{"formula": "gaseous InH3(PMe3)", "case": "name: trihydrido(trimethylphosphine)indium", "xc": "G0W0@ωB97X-D3(BJ)//ωB97X-D3(BJ)", "remark": "not checked against measurements", "ionisation energy of occupied level 8, counted from the highest, degenerate levels grouped [eV]": 16.1, "ionisation energy of occupied level 9, counted from the highest, degenerate levels grouped [eV]": 18.6, "ionisation energy of occupied level 10, counted from the highest, degenerate levels grouped [eV]": 22.9, "ionisation energy of occupied level 11, counted from the highest, degenerate levels grouped [eV]": 23.3, "ionisation energy of occupied level 12, counted from the highest, degenerate levels grouped [eV]": 25.1}
{"formula": "gaseous Sn(NEtMe)2", "case": "name: bis(ethylmethylamido)tin", "xc": "G0W0@ωB97X-D3(BJ)//ωB97X-D3(BJ)", "remark": "not checked against measurements", "ionisation energy of occupied level 8, counted from the highest, degenerate levels grouped [eV]": 13.7, "ionisation energy of occupied level 9, counted from the highest, degenerate levels grouped [eV]": 14.4, "ionisation energy of occupied level 10, counted from the highest, degenerate levels grouped [eV]": 14.5, "ionisation energy of occupied level 11, counted from the highest, degenerate levels grouped [eV]": 15.4, "ionisation energy of occupied level 12, counted from the highest, degenerate levels grouped [eV]": 15.9, "ionisation energy of occupied level 13, counted from the highest, degenerate levels grouped [eV]": 16.6}
{"formula": "gaseous SiH3(OMe)", "case": "name: methoxysilane", "xc": "G0W0@ωB97X-D3(BJ)//ωB97X-D3(BJ)", "remark": "not checked against measurements", "ionisation energy of occupied level 8, counted from the highest, degenerate levels grouped [eV]": 22.9, "ionisation energy of occupied level 9, counted from the highest, degenerate levels grouped [eV]": 31.4}
{"formula": "gaseous InMeF2", "case": "name: difluoro(methyl)indium", "xc": "G0W0@ωB97X-D3(BJ)//ωB97X-D3(BJ)", "remark": "not checked against measurements", "ionisation energy of occupied level 8, counted from the highest, degenerate levels grouped [eV]": 25.8, "ionisation energy of occupied level 9, counted from the highest, degenerate levels grouped [eV]": 25.9, "ionisation energy of occupied level 10, counted from the highest, degenerate levels grouped [eV]": 34.6}
{"formula": "gaseous TeBr2", "case": "name: tellurium dibromide", "xc": "G0W0@ωB97X-D3(BJ)//ωB97X-D3(BJ)", "remark": "not checked against measurements", "ionisation energy of occupied level 8, counted from the highest, degenerate levels grouped [eV]": 24.3, "ionisation energy of occupied level 9, counted from the highest, degenerate levels grouped [eV]": 25.1}
{"formula": "gaseous SiH2FI", "case": "name: fluoroiodosilane", "xc": "G0W0@ωB97X-D3(BJ)//ωB97X-D3(BJ)", "remark": "not checked against measurements", "ionisation energy of occupied level 8, counted from the highest, degenerate levels grouped [eV]": 21.8, "ionisation energy of occupied level 9, counted from the highest, degenerate levels grouped [eV]": 37.6}
{"formula": "gaseous InMe(NMe3)", "case": "name: methyl(trimethylamine)indium", "xc": "G0W0@ωB97X-D3(BJ)//ωB97X-D3(BJ)", "remark": "not checked against measurements", "ionisation energy of occupied level 8, counted from the highest, degenerate levels grouped [eV]": 16.5, "ionisation energy of occupied level 9, counted from the highest, degenerate levels grouped [eV]": 16.8, "ionisation energy of occupied level 10, counted from the highest, degenerate levels grouped [eV]": 20.3, "ionisation energy of occupied level 11, counted from the highest, degenerate levels grouped [eV]": 20.6, "ionisation energy of occupied level 12, counted from the highest, degenerate levels grouped [eV]": 22.9, "ionisation energy of occupied level 13, counted from the highest, degenerate levels grouped [eV]": 23.5}
{"formula": "gaseous Li(O2CH)", "case": "name: (formato)lithium", "xc": "G0W0@ωB97X-D3(BJ)//ωB97X-D3(BJ)", "remark": "not checked against measurements", "ionisation energy of occupied level 8, counted from the highest, degenerate levels grouped [eV]": 32.5}
{"formula": "gaseous Bi(vinyl)3", "case": "name: trivinylbismuth", "xc": "G0W0@ωB97X-D3(BJ)//ωB97X-D3(BJ)", "remark": "not checked against measurements", "ionisation energy of occupied level 8, counted from the highest, degenerate levels grouped [eV]": 17.2, "ionisation energy of occupied level 9, counted from the highest, degenerate levels grouped [eV]": 18.5, "ionisation energy of occupied level 10, counted from the highest, degenerate levels grouped [eV]": 19.6, "ionisation energy of occupied level 11, counted from the highest, degenerate levels grouped [eV]": 23.7, "ionisation energy of occupied level 12, counted from the highest, degenerate levels grouped [eV]": 24.1}
{"formula": "gaseous ZnMe2(py)", "case": "name: dimethyl(pyridine)zinc", "xc": "G0W0@ωB97X-D3(BJ)//ωB97X-D3(BJ)", "remark": "not checked against measurements", "ionisation energy of occupied level 8, counted from the highest, degenerate levels grouped [eV]": 12.7, "ionisation energy of occupied level 9, counted from the highest, degenerate levels grouped [eV]": 12.8, "ionisation energy of occupied level 10, counted from the highest, degenerate levels grouped [eV]": 13.6, "ionisation energy of occupied level 11, counted from the highest, degenerate levels grouped [eV]": 14.4, "ionisation energy of occupied level 12, counted from the highest, degenerate levels grouped [eV]": 14.8, "ionisation energy of occupied level 13, counted from the highest, degenerate levels grouped [eV]": 15.2}
{"formula": "gaseous CHFCl2", "case": "name: dichlorofluoromethane", "xc": "G0W0@ωB97X-D3(BJ)//ωB97X-D3(BJ)", "remark": "not checked against measurements", "ionisation energy of occupied level 8, counted from the highest, degenerate levels grouped [eV]": 22.4, "ionisation energy of occupied level 9, counted from the highest, degenerate levels grouped [eV]": 25.9, "ionisation energy of occupied level 10, counted from the highest, degenerate levels grouped [eV]": 28.4, "ionisation energy of occupied level 11, counted from the highest, degenerate levels grouped [eV]": 39.2}
{"formula": "gaseous SnCl3(OSiH3)", "case": "name: trichloro(siloxo)tin", "xc": "G0W0@ωB97X-D3(BJ)//ωB97X-D3(BJ)", "remark": "not checked against measurements", "ionisation energy of occupied level 8, counted from the highest, degenerate levels grouped [eV]": 17.3, "ionisation energy of occupied level 9, counted from the highest, degenerate levels grouped [eV]": 18.9, "ionisation energy of occupied level 10, counted from the highest, degenerate levels grouped [eV]": 25.5, "ionisation energy of occupied level 11, counted from the highest, degenerate levels grouped [eV]": 26.1, "ionisation energy of occupied level 12, counted from the highest, degenerate levels grouped [eV]": 30.5}